MgCdZn₄S₆ (Cm) was studied in DFT-r2SCAN, where its Voigt–Reuss–Hill shear modulus equals 28.67 GPa, its E_Hill equals 75.98 GPa, its highest Gamma-point phonon wavenumber of the calculated cell equals 346.7 cm^-1, its Poisson's ratio (Voigt–Reuss–Hill average) equals 0.325, its speed of sound (longitudinal, polycrystalline) equals 5.316 km s⁻¹ and its transverse wave speed cT in a polycrystalline solid equals 2.705 km s⁻¹. Within r²SCAN-L, WSn₃S₅Se₃ (Cm) is found to have an average DOS within approximately ±0.4 eV of the Fermi level of 0.405 states/eV per atom.